Simulation summary

When a (110) film of MnRhTe (about 11 Å thick (on the ordered crystal's own axes), with Ni for the outermost Mn) is calculated with PBEsol (remark: doubtful: a label or description may not fit the structure that was computed), the dNN between a substituted site and the rest of the film is 2.616 Å.
We ran PBEsol on In-site Tl in In₂SbBi (#115) (1/16 substitution) and found that its ΔE_sub is 0.45 eV.
We ran r2SCAN+D3(BJ)-ATM on Ta-site Na in B-tantala (1/8 substitution) and found that its ΔE_sub is 13.39 eV.
We ran SCAN0 on Mg₄ZnSTeSe₃ (#1) and found that its median optical transition energy is 7.775 eV.
When Hg₃STe₂ (#44) is calculated with PBEsol, the calculated band gap is 0.00 eV.
When a neutral La-on-Pt antisite defect (site 2 of 3) in La₂Pt₄Zn₃Al (#115) (30-atom cell, chemical potentials of the pure elements) is calculated with HSE06 (remark: doubtful: it includes the strain energy of another functional's geometry), the ΔEf is 2.54 eV.
We ran mBEEF on Ga-site Ge in In₃Ga₂N₅ (#119) (1/10 substitution) and found that its calculated largest spacing between adjacent energy levels near the Fermi level is 0.310 eV and its calculated HOMO-LUMO gap is 0.000 eV.
When the (010) surface of ScBiS2 (C2/c) (7.3 Å film) is calculated with PBEsol (remark: doubtful), the E_vac − EF is 4.04 eV.
When a slab model of the (110) surface of Sr₃MgIn₂ (ca. 9 Å thick, outermost indium exchanged for cadmium) is calculated with PBEsol, the mean NN distance is 3.402 Å, the distance between the outermost atomic planes is 5.732 Å and the dNN between a substituted site and the rest of the film is 3.321 Å.
We ran PET-OMat-S (machine-learned potential) on Ga-site Cd in ScZnGaO₄ (#74) (1/4 substitution) and found that its ΔE_sub is 3.48 eV.
When the (010) surface of BaN3Cl (P21/m) (6.7 Å film) is calculated with HISS (remark: doubtful: it includes the strain energy of another functional's geometry), the surface energy σ is 0.34 J/m².
We ran r2SCAN on a (112̄0)-oriented Co₃Ni₂Ag surface (#187) (film thickness 3.8 Å) and found that its surface energy σ is 1.99 J/m².
We ran LDA on a (110)-oriented PdAuIn₂ surface (#123) (film thickness 4.7 Å) (remark: doubtful: the k-mesh, or the interpolation on it, may be too coarse) and found that its E_vac − EF is 4.64 eV.
We ran HSE06 on a (001)-oriented Lu₂Pt surface (#62) (film thickness 12.7 Å) and found that its electronic DOS in a window of about ±0.2 eV centered on the Fermi energy is 0.741 states/eV per atom.
When a (110)-oriented Ca₂Ti₃O₈ surface (#12) (film thickness 5.2 Å) is calculated with SevenNet-l3i5+D3(BJ) (machine-learned potential), the surface energy σ is 1.12 J/m².
We ran MGGAC on ilmenite-type sodium manganese trichloride and found that its maximum local spin moment is 4.604 μ_B.